Simulation summary

Within r2SCAN, MgZnPbSnS₄ (P2/m) ([010] axis strained by +2.4%, remaining dimensions unchanged) is found to have a calculated smallest direct gap of 0.406 eV.

MgHgZnS3 (Imm2) was studied in HISS+SOC, where its calculated smallest direct gap equals 2.705 eV.

Within DD-RSH-CAM, RbCuSe (I4/mmm) is found to have a calculated smallest direct gap of 3.771 eV.

Na2PbHgCl6 (R3) was studied in HSEsol+SOC, where its calculated smallest direct gap equals 3.543 eV.